DFT results

With r²SCAN+rVV10, we obtain for V₂Ba₃O₃S₄ (P6₃, hexagonal) an incompressibility of 53 GPa.